Calculated properties

Compound	Space group	Functional	Remark	Result
ZrTaW	Imma	r2SCAN	metallic, and in good metals electrons carry most of the heat	B/G 3.15; longitudinal wave velocity 4.53 km s⁻¹; S-wave velocity V_S 2.14 km s⁻¹; Debye sound velocity v_D 2.41 km s⁻¹; θ_Debye 267 K; κ_L,min 0.68 W m-1 K-1
C6H6BIO2	P-1	r2SCAN+rVV10	-	average net Bader charge per C atom -0.17 e; average net Bader charge per H atom 0.26 e; average net Bader charge per B atom 2.30 e; average net Bader charge per O atom -1.45 e; average net Bader charge per I atom 0.07 e
La6GeAs3P2	C2/m	r2SCAN+rVV10	-	ε′(633 nm) 5.6; imaginary dielectric function ε_2(633 nm) 7.7
tetragonal SrH2Br4	I-42d	r2SCAN+rVV10	-	in-plane electron effective mass m*_ab 1.2 m₀; electron effective mass along c 1.6 m₀
cubic Sc6Zn23Si	Fm-3m	r2SCAN	-	absorptive part of the interband relative permittivity at 3 eV 18; absorptive part of the interband relative permittivity at 5 eV 8.6
monoclinic K4EuGe2Se6	C2	r2SCAN+rVV10	-	conduction-band density-of-states effective mass 0.74 m₀; N_c at 300 K 1.6e+19 cm⁻³; splitting between the lowest CB and the next like-spin CB 0.62 eV; energy separation to the opposite-spin conduction band minimum 0.02 eV; m*_DOS,h 29 m₀; valence-band effective DOS at 300 K 4e+21 cm⁻³
MnIrO6	C2	r2SCAN+rVV10	-	E_hull 345 meV/atom; atomization energy per atom 4.34 eV atom⁻¹; D_calc 5.84 g/cm^3; DFT+SOC formation energy -0.829 eV atom⁻¹; cohesive energy E_c including the spin-orbit interaction 4.26 eV atom⁻¹
monoclinic RbK3In2I6	C2/m	r2SCAN+rVV10	-	E_hull 31 meV/atom; atomization energy per atom 2.74 eV atom⁻¹; D_calc 3.80 g/cm^3; DFT+SOC formation energy -1.260 eV atom⁻¹